Q: What does HSEsol give for strontium lithium nitridoaluminate in P$\bar{1}$?
A: The unit cell dimension a is 5.796 angstrom, the cell parameter along the b axis is 7.418 angstrom, the c-axis length is 9.847 angstrom, the α is 83.61 deg, the beta is 76.82 deg and the lattice angle γ is 79.58 deg.